a 4-atom Ti cluster on bare TaC(100), lowest heaped or upright form by r2SCAN+rVV10 => shortest Ti-Ti distance in the cluster 2.68 Å, shortest adsorbate–C(surface) distance 2.02 Å, Σq_Bader over the cluster atoms 1.81 e, cluster net spin magnetic moment from Hirshfeld analysis 4.9 Bohr magnetons, energy to detach the cluster from the support with its shape held frozen (positive if bound) 9.08 eV
cluster of 5 Ti atoms on the clean Ta termination of θ-TaN(0001), energetically preferred flat adsorption geometry by GGA-PBEsol => shortest Ti-Ti distance in the cluster 2.60 Å, shortest adsorbate–Ta(surface) distance 2.62 Å, Σq_Bader over the cluster atoms 1.74 e, cluster net spin magnetic moment from Hirshfeld analysis 0.0 Bohr magnetons, energy to detach the cluster from the support with its shape held frozen (positive if bound) 18.08 eV